compound, system, method, remark, A_iso(³¹P) [MHz], ³¹P anisotropic hyperfine coupling constant b (A∥ = a + 2b) [MHz]
cubic GaP, "Ge_{P}, charge 0, spin 1/2, about C1 symmetry, nucleus: P with 4 Ga at 2.36 to 2.38 Å, 3.89 Å from the atom with the most spin", HSE06, sensitive to the k-mesh; the isotropic part lacks core polarization, 27.3, 22.9